DFT results

1. Pb1 S2 Se1 Sn2 (space group Cmc21): PET-MAD-S 1.6 (machine-learned potential) lowest q = 0 optical phonon frequency ν_opt (minus sign if imaginary) 17.75 cm^-1
2. In1 Sc1 Se2 (space group R-3m): SevenNet-0 (machine-learned potential) lowest q = 0 optical phonon frequency ν_opt (minus sign if imaginary) 36.17 cm^-1
3. (001) H1 Ru1 surface (space group Fm-3m), 11.9 Å thick film: DFT (PBEsol) DOS within ~0.2 eV of EF 0.614 states/eV per atom
4. Rh2 Sn1 (space group Pnma): HSE06 hybrid DFT DOS within ~0.4 eV of EF 0.520 states/eV per atom
5. Al2 Ti1 (space group Cmmm), point defect Ru_Al (site 1 of 3), 4.17% Ru doping: HSE06 hybrid DFT DOS within ~0.4 eV of EF 0.393 states/eV per atom
6. TiS2 (space group I41/amd), Sn substituting for Ti, 1 in 8: GFN1-xTB (tight binding) calculated energy gap between occupied and unoccupied states 0.071 eV
7. Ag1 Se1 Te1 Y1 (space group Cmm2), neutral point defect Vac_Y (next to 4 Se and 2 Te), relative to the pure elements, supercell of 32 atoms: HSE06 hybrid DFT (remark: doubtful: it includes the strain energy of another functional's geometry) defect formation enthalpy ΔHf 7.71 eV
8. Sn3Ge7 (space group I-4m2), neutral Sn vacancy (next to 4 Sn), 30-atom cell, Ge-rich: DFT (PBEsol) defect formation enthalpy ΔHf 0.42 eV
9. B2 Ir3 (space group Fdd2), neutral point defect N_i, 30-atom cell, B-rich growth conditions: rVV10 (remark: doubtful: it includes the strain energy of another functional's geometry) defect formation enthalpy ΔHf 3.51 eV
10. Co1 Fe1 Mn1 Pd8 (space group Cm): DFT (PBEsol) (remark: doubtful) ΔHf -0.07 eV atom⁻¹
11. (110) Cr1 N5 Ti2 Zr2 surface (space group I4/mmm), 6.6 Å thick film: r2SCAN+rVV10 work function 2.66 eV
12. Co6 Ni1 Ti5 (space group C2/m): HSE06 hybrid DFT DOS within ~0.4 eV of EF 0.407 states/eV per atom